EV93 run on lithium indium aluminum selenide Li2InAlSe4 (space group I-4) finished: electron effective mass m* = 0.37 m₀
PBEsol run on CaBiS2Cl (space group C2/m) finished: electron effective mass m* = 0.36 m₀
rVV10 run on magnesium boron nitride (space group P4/mmm) (remark: doubtful: the gap is so narrow that the bands may be inverted) finished: electron effective mass m* = 0.25 m₀
PBEsol run on magnesium silver zirconium selenide MgAg2ZrSe4 (space group I-42m) finished: electron effective mass m* = 0.97 m₀
mTASK run on AcScSO6 (space group P312) finished: electron effective mass m* = 0.80 m₀
optPBE-vdW run on MgCdSeS (space group Pc) finished: electron effective mass m* = 0.17 m₀
r2SCAN run on K2HfF4BrCl (space group Cm) (remark: doubtful: two programs disagree under PBEsol) finished: electron effective mass m* = 3.34 m₀
r2SCAN run on CaNb2O6 (space group C2/m) finished: electron effective mass m* = 1.22 m₀